Computed values

With r2SCAN, we obtain for Pa₃Sb₄ in I-43d (uniaxial [110] strain of -0.5%) a DOS within ~0.4 eV of EF of 2.215 states/eV per atom, an energy relative to the unstrained structure of 0.215 meV per atom and a uniaxial stress (tension positive) of -0.571 GPa.
Calculations on Mo₃Se₃Te₅Ti in P3m1 (biaxially strained by +3% in the (0001) plane) with optB88-vdW yield a DOS within ~0.4 eV of EF of 0.270 states/eV per atom.
Calculations on B₄Rh₅ in P6₃/mmc (at a pressure of 2 GPa) with LAK yield a DOS within ~0.4 eV of EF of 0.303 states/eV per atom.
With PBE, we obtain for CuNi₂Sn in Fm-3m a DOS within ~0.4 eV of EF of 0.578 states/eV per atom.
Calculations on Co₆Ge₃Si₃Zr in P-6m2 with PBE yield a DOS within ~0.4 eV of EF of 0.708 states/eV per atom.
With rev-vdW-DF2, we obtain for NbS₂Se₆W₃ in P3m1 (biaxially strained by +2.4% in the (0001) plane) a DOS within ~0.4 eV of EF of 0.232 states/eV per atom, an energy relative to the unstrained structure of 15.15 meV per atom and a mean in-plane stress (negative in compression) of 5.000 GPa.
With PBEsol, we obtain for Mo₂N₃V in P6₃/mmc a DOS within ~0.4 eV of EF of 0.465 states/eV per atom and a relative energy E_rel (reference: P-6m2 ordering) of -13.73 meV per atom.
With LDA, we obtain for CrFePdPt in Pmm2 ([001]–[010] shear strain: +3.38%) a DOS within ~0.4 eV of EF of 1.011 states/eV per atom.
With PBEsol, we obtain for NbGeC2 in P3m1 (on the lattice of NbSiC2) a DOS within ~0.4 eV of EF of 0.221 states/eV per atom.
With optB88-vdW, we obtain for S₃SeW₂ in P-6m2 (same cell size and shape as Zr₂S₃Se) a DOS within ~0.4 eV of EF of 0.172 states/eV per atom.
With r2SCAN, we obtain for TaNbRu2 in P4mm (+4.5% biaxial strain in the (110) plane) a DOS within ~0.4 eV of EF of 0.768 states/eV per atom, an energy relative to the unstrained structure of 55.25 meV per atom and a mean in-plane stress (negative in compression) of 11.17 GPa.
Calculations on GeNi₈Si₃ in Pm (uniaxial [001] strain of -3.6%) with r2SCAN yield a DOS within ~0.4 eV of EF of 0.384 states/eV per atom.